First-principles data

PET-OMat-S (machine-learned potential) predicts that Ga$_3$NAs$_2$ (I$\bar{4}$m2) has a mean atomic volume of 19.1 Å³/atom. HSE06 predicts that MnPtTe$_2$ (Pmma) (+1% [100] uniaxial strain) has a magnetization M of 1.01 Bohr magnetons per atom. PBEsol gives In$_2$MnFeO$_6$ (P$\bar{6}$m2) (biaxially strained by +3% in the (0001) plane) a mean atomic volume of 12.0 Å³/atom. RPBE gives TiNbGe$_2$ (Pmm2) a density of states within about 0.2 eV of the Fermi energy of 0.519 states/eV per atom and a mean Fermi velocity ⟨v$_F$⟩ of 5.181 10⁵ m/s. PBEsol gives ordered CdS$_{0.5}$Se$_{0.5}$ (P3m1) (remark: without LO-TO splitting) an ω$_{max}$(Γ) of 263 cm^-1. PBE gives ordered Co$_2$Hf$_{0.5}$Ti$_{0.5}$Si$_2$ (Cmmm) a mean atomic volume of 13.1 Å³/atom. In the lab, unstrained Si3N4 (β, P63/m) shows a density of 3200 kg/m³. PBEsol predicts that willemite-II Si$_3$N$_4$ (I$\bar{4}$3d) (-1.5% [111] uniaxial strain) has an a-axis length of 6.436 Å, a ρ of 3.495 g/cm³, a mean NN distance of 1.739 Å, a minimum first-shell coordination distance d$_{min}$ of N of 1.737 Å, a maximum first-shell bond length around nitrogen of 1.749 Å and a mean strain normal to the load axis of 0.280 %. HSEsol gives ordered Cd$_{0.25}$Hg$_{0.25}$Zn$_{0.5}$Se (P3m1) (ordered P3m1 structure with 10% unlike-atom pairs) a computed band gap E$_g$ of 0.96 eV.